We ran r2SCAN+rVV10 on tetragonal KNi2Se2 [I4/mmm, tetragonal] and found that its density is 5.30 g/cm³, its energy above competing phases is 29 meV/atom, its cohesive energy is 3.86 eV/atom and its states at Fermi level is 0.51 per eV per atom. We ran a calculation of effective masses (r2SCAN on HSE06's structure, without spin-orbit coupling) on half-Heusler AlLiSi and found that its distance from the holes' edge to the other spin's is 0.00 eV and its mean mass of the heavier carrier in r2SCAN is 0.27 mₑ. When SrSnO3 [Imma] is calculated with a calculation of effective masses (r2SCAN on HSE06's structure, without spin-orbit coupling), the mean hole mass is 1.81 mₑ, the density-of-states mass of the electrons is 0.34 mₑ, the electron mass in the lightest direction is 0.31 mₑ, the electron mass in the heaviest direction is 0.37 mₑ, the electrons' distance to the next band at their edge is 3.80 eV and the density-of-states mass of the holes is 4.36 mₑ. When rock-salt SnTe [Fm-3m] is calculated with r2SCAN+rVV10, the plasmonic quality −ε1/ε2 at 532 nm is 0.58, the reflectance at 532 nm is 68 % and the transmittance of daylight through a film 10 nm thick is 12 %. When monoclinic scandium tribromide [C2/m, monoclinic] is calculated with r2SCAN+D4, the volume is 30.9 Å³ per atom. We ran r²SCAN on Pd5B2 [C2/c] and found that its root-mean-square Fermi velocity is 5.31 10⁵ m/s and its ratio of the middle to the lowest plasma frequency is 1.2. We ran GGA-PBE on monoclinic ClO4Ta [P21, monoclinic] and found that its magnetic moment is 0.00 μB per atom. When BiMg2O2(PO4) [Cmcm] is calculated with HSE06, of the electrons alone, at long wavelengths, the birefringence is 0.128 and the refractive index is 1.781. When hexagonal AsCuN2V4 [P-6m2, hexagonal] is calculated with GGA-PBE, the formation energy is -0.62 eV per atom. When cubic MgNY3 [Pm-3m, cubic] is calculated with anisotropic Eliashberg theory in PBEsol, the superconducting temperature by anisotropic Eliashberg theory is 0.0 K. We ran r2SCAN+rVV10 on trigonal Mo2S10Zr3 [P312, trigonal] and found that its density is 4.04 g/cm³, its energy above competing phases is 10 meV/atom and its cohesive energy is 5.51 eV/atom. When scheelite-type lutetium orthovanadate is calculated with DD-r2SCANH with spin-orbit coupling, the excess of the least direct gap over the band gap by DD-r2SCANH is 0.00 eV.